Computed values

Compound; Symmetry; Theory; Remark; Result
BaPt4In; F-43m; HSE06; without LO-TO splitting; top zone-centre optical mode 198 cm-1
Ta4AlGe; I422; PBEsol; -; "N(E) within ~0.2 eV of EF 0.605 states/eV per atom; GH 112.5 GPa; VRH-averaged elastic modulus E 285.1 GPa; C11 314.8 GPa; C12 170.1 GPa; C13 129.8 GPa"
FeZr3O; Pm-3m, #221; SCAN+rVV10; not the ground state; atomic volume 16.9 Å^3/atom
NaYSTe; Cmmm, #65; PBEsol; doubtful; "ε∞ (isotropic average) 7.718; directionally averaged long-wavelength refractive index 2.778"